Calculated properties

Formula, Space group, Case, experimental value, Method, Remark, Result
Th3P4-type Gd3S4, -, -, -, PBEsol+D3(BJ)+U, -, electronic density of states near the Fermi level (within about 0.4 eV) 0.456 states/eV per atom; spin polarisation of the electronic states near the Fermi level 43.69 %; maximum spin magnetic moment on a single atom 6.963 Bohr magnetons
Al2GaBP4, Amm2, "substitutional Si on the Al site, 1 in every 8 substituted", -, DFT (r2SCAN), -, unit-cell edge length a 3.691 Å; cell length b 7.392 Å; lattice constant c 10.56 Å; average distance from the impurity site to the 4 nearest atoms 2.276 Å; relative variation of the volume per atom -0.954 %
ordered Cd0.875Hg0.125Se0.875Te0.125, Cm, "neutral vacancy on the Cd sublattice (site 1 of 7), pure-element reservoirs, 32-atom supercell", -, DFT (LDA), doubtful: it includes the strain energy of another functional's geometry, formation energy 3.05 eV
3C-AlN, -, "substitutional Mn on the Al site, 1 in every 27 substituted", "undoped AlN (zincblende, F-43m): band gap 5.34 eV", SCAN0, "doubtful: differences from other cells or methods may come from unequal k-meshes, smearings or other settings", calculated widest band gap in the vicinity of the Fermi level 2.044 eV; calculated gap between the highest occupied and lowest unoccupied levels 1.630 eV
B2 MnNi, -, -, -, WC, -, electronic density of states near the Fermi level (within about 0.4 eV) 0.727 states/eV per atom; spin polarisation of the electronic states near the Fermi level -47.27 %; maximum spin magnetic moment on a single atom 3.443 Bohr magnetons
Mg2YCu9, R-3m, "Au substituting for Cu (site 1 of 3), 11.1% Au", -, DFT (r2SCAN), -, electronic density of states near the Fermi level (within about 0.4 eV) 0.421 states/eV per atom
RhBaTeO6, P312, -, -, DFT (PBEsol), -, transverse wave speed cT in a polycrystalline solid 2.507 km/s; ΘD (elastic) 338.6 K
ZnPt6Sc, P4/mmm, "substitutional Cd on the Zn site, 1 in every 4 substituted", -, DFT (r2SCAN), -, electronic density of states near the Fermi level (within about 0.4 eV) 0.681 states/eV per atom
Heusler Co2MnGa, Fm-3m, "neutral Co vacancy, 32-atom cell", -, DFT (PBEsol), doubtful, total spin moment ms of the cell 30.71 Bohr magnetons
PtCo, P4/nmm, -, "PtCo (phase not stated): density 15.74 g/cm³ (annealed, partially ordered)", DFT (r2SCAN), -, unit-cell edge length a 2.730 Å; lattice constant c 7.085 Å; ρ 15.97 g/cm^3; average nearest-neighbour interatomic distance 2.515 Å; shortest interatomic contact 2.406 Å
Bi2Cu2CaO4Se2, I4/mmm, "neutral vacancy on the Se sublattice, pure-element reservoirs, 33-atom supercell", -, DFT (r2SCAN), doubtful: it includes the strain energy of another functional's geometry, formation energy 1.54 eV
(100)-oriented NiPd3 surface, I4/mmm, film thickness 5.7 Å, -, MS1, -, magnetic moment 0.50 μ_B/atom
InTi5, -, "film with its surfaces parallel to the (010) planes, thickness ≈ 12 Å, Nb substituted for the outermost Ti", -, LDA (VWN), -, electronic density of states near the Fermi level (within about 0.2 eV) 1.444 states/eV per atom
BaB2SiSe6, P1, "neutral vacancy on the Se sublattice (site 4 of 6), pure-element reservoirs, 30-atom supercell", -, WC, doubtful: it includes the strain energy of another functional's geometry, formation energy 2.24 eV
Mo2TiWS8, P3m1, "substitutional Cr on the Mo site (site 1 of 2), 1 in every 6 substituted", -, rVV10, -, electronic density of states near the Fermi level (within about 0.4 eV) 0.168 states/eV per atom
ordered ScSBr0.5I0.5, Pmm2, "freestanding sheet, 1 layer thick", -, TASK, doubtful, E_vac − E_VBM 6.68 eV